First-principles data

Crystal & Case & Method & Force pulling the Rh back (at 15 fs) [eV/Å] & Force pulling the Rh back (at 30.61 fs) [eV/Å] & Force pulling the Rh back (at 44.8 fs) [eV/Å] & Force pulling the Rh back (at 64.11 fs) [eV/Å] & Force pulling the Rh back (at 83.07 fs) [eV/Å] & Force pulling the Rh back (at 110.9 fs) [eV/Å] \\
\hline
clean Rh(111) & recoil ejection of Rh from the surface, one recoil event of 7.48 eV, momentum normal to the surface and toward the vacuum, outermost Rh held to the surface by 9 Rh–Rh bonds, 0.75 nm² cell at 0 K & r2SCAN molecular dynamics & 1.76 & 2.12 & 2.41 & 2.42 & 2.00 & 1.55 \\